When trigonal indium yttrium aluminum nitride InY2AlN4 (space group P3m1, #156) (-0.5% (0001) biaxial strain) is calculated with CHGNet 0.3.0 (machine-learned potential), the E_strained − E_unstrained is 0.350 meV/atom and the average in-plane stress (tensile positive) is -0.725 GPa.